Computed values

N dangling bond (backed by two Si) near the interface of SiO2 on Si3N4 (model 2), 1.2 Å into the a-Si3N4 from interface 2 by HISS (remark: one site in one model; the glass itself may hold the carrier; the same calculation in HSE06 missed its lab check) -> defect level (+1/0) above EV of a-Si3N4 0.48 eV